Simulation summary

- Ti2Mo (I4/mmm): r2SCAN ρ 6.42 g/cm^3, energy above the convex hull of competing phases 47 meV per atom, cohesive energy 5.04 eV atom⁻¹, N(EF) 1.22 per eV per atom
- Ba3Sb2O6 (P-1): r2SCAN ρ 5.57 g/cm^3, energy above the convex hull of competing phases -35 meV per atom, cohesive energy 4.97 eV atom⁻¹
- Ti3Ge2 (P4/mbm): r2SCAN ρ 6.00 g/cm^3, energy above the convex hull of competing phases 45 meV per atom, cohesive energy 5.06 eV atom⁻¹, N(EF) 0.66 per eV per atom
- CdAsP (C2): r2SCAN+rVV10 ρ 5.16 g/cm^3, energy above the convex hull of competing phases 15 meV per atom, cohesive energy 2.78 eV atom⁻¹
- brannerite-type CuV2O6 (C2/m): r2SCAN ρ 4.38 g/cm^3, energy above the convex hull of competing phases 8 meV per atom, cohesive energy 5.48 eV atom⁻¹
- CaGa2As2 (P2/m): r2SCAN ρ 4.79 g/cm^3, energy above the convex hull of competing phases 8 meV per atom, cohesive energy 3.47 eV atom⁻¹; vs lab value: CaGa2As2 (trigonal): density 4.793 g/cm³ (200 K, calculated from X-ray cell)
- Ag2CdSiS4 (Pc): r2SCAN ρ 4.51 g/cm^3, energy above the convex hull of competing phases -16 meV per atom, cohesive energy 3.49 eV atom⁻¹
- Mn2B3 (Cmcm): r2SCAN ρ 5.79 g/cm^3, energy above the convex hull of competing phases 36 meV per atom, cohesive energy 5.36 eV atom⁻¹, N(EF) 0.43 per eV per atom
- Ti2VW (Fm-3m): r2SCAN ρ 8.62 g/cm^3, energy above the convex hull of competing phases 71 meV per atom, cohesive energy 5.47 eV atom⁻¹, N(EF) 1.16 per eV per atom
- MoIr7 (Fm-3m): r2SCAN ρ 20.85 g/cm^3, energy above the convex hull of competing phases 38 meV per atom, N(EF) 0.72 per eV per atom
- Ba3Zr2O7 (I4/mmm): r2SCAN ρ 6.07 g/cm^3, energy above the convex hull of competing phases -1 meV per atom, cohesive energy 6.57 eV atom⁻¹
- SrIn2N2 (R-3m): r2SCAN ρ 6.51 g/cm^3, energy above the convex hull of competing phases -36 meV per atom, cohesive energy 3.69 eV atom⁻¹
- InNbS2 (P-6m2): r2SCAN+rVV10 ρ 5.53 g/cm^3, energy above the convex hull of competing phases -22 meV per atom, cohesive energy 4.95 eV atom⁻¹, N(EF) 0.35 per eV per atom
- Rh2In5 (P63/mmc): rev-vdW-DF2 ρ 9.26 g/cm^3, energy above the convex hull of competing phases 54 meV per atom, N(EF) 0.17 per eV per atom
- KTlS3 (Cmc21): r2SCAN+rVV10 ρ 4.29 g/cm^3, cohesive energy 3.10 eV atom⁻¹
- NbGaSi (Cmcm): r2SCAN ρ 6.85 g/cm^3, energy above the convex hull of competing phases -5 meV per atom, cohesive energy 5.12 eV atom⁻¹, N(EF) 0.22 per eV per atom
- Tl5Hg2Te5 (C2/m): r2SCAN+rVV10 ρ 8.45 g/cm^3, energy above the convex hull of competing phases 39 meV per atom, cohesive energy 2.39 eV atom⁻¹, N(EF) 0.23 per eV per atom
- Lu2V2O7 (C2/m): r2SCAN ρ 6.13 g/cm^3, energy above the convex hull of competing phases 50 meV per atom, cohesive energy 6.62 eV atom⁻¹
- Mg3NiO4 (R-3m): r2SCAN ρ 4.40 g/cm^3, energy above the convex hull of competing phases 19 meV per atom, cohesive energy 5.16 eV atom⁻¹
- ordered GaSb0.5P0.5 (I-42d): r2SCAN+rVV10 ρ 5.08 g/cm^3, energy above the convex hull of competing phases 34 meV per atom, cohesive energy 3.43 eV atom⁻¹
- K2NiO2 (I4/mmm): r2SCAN+U ρ 2.85 g/cm^3, energy above the convex hull of competing phases -27 meV per atom
- HoMn2Al2C (P4/mmm): r2SCAN ρ 6.65 g/cm^3, energy above the convex hull of competing phases 111 meV per atom, N(EF) 0.32 per eV per atom
- V2SiC (P63/mmc): r2SCAN ρ 5.27 g/cm^3, energy above the convex hull of competing phases 41 meV per atom, cohesive energy 5.99 eV atom⁻¹, N(EF) 0.48 per eV per atom
- Nd2Co2SiC (Immm): r2SCAN ρ 6.97 g/cm^3, energy above the convex hull of competing phases -5 meV per atom, N(EF) 0.35 per eV per atom
- BaMn(AsO4)2 (C2/m): r2SCAN+U ρ 4.65 g/cm^3, energy above the convex hull of competing phases 3 meV per atom
- Sc2Cu5Ga3 (R-3m): r2SCAN ρ 6.95 g/cm^3, energy above the convex hull of competing phases 36 meV per atom, cohesive energy 3.95 eV atom⁻¹, N(EF) 0.44 per eV per atom
- Cr5O12 (Pbcn): r2SCAN+U ρ 3.71 g/cm^3, energy above the convex hull of competing phases 15 meV per atom
- In3GeO6 (Cmc21): r2SCAN ρ 6.58 g/cm^3, energy above the convex hull of competing phases 131 meV per atom, cohesive energy 4.48 eV atom⁻¹, N(EF) 0.10 per eV per atom
- Pd5Se (C2/m): r2SCAN ρ 10.98 g/cm^3, energy above the convex hull of competing phases 48 meV per atom, cohesive energy 3.93 eV atom⁻¹, N(EF) 0.81 per eV per atom
- LuPtP (P-6m2): r2SCAN ρ 12.18 g/cm^3, energy above the convex hull of competing phases -30 meV per atom, cohesive energy 5.87 eV atom⁻¹, N(EF) 0.32 per eV per atom
- Y4Co3Cu (Pmm2): PBEsol ρ 6.27 g/cm^3, energy above the convex hull of competing phases 29 meV per atom, N(EF) 1.03 per eV per atom
- ordered In0.5Al0.5N (Pna21): r2SCAN ρ 5.54 g/cm^3, energy above the convex hull of competing phases 14 meV per atom, cohesive energy 4.74 eV atom⁻¹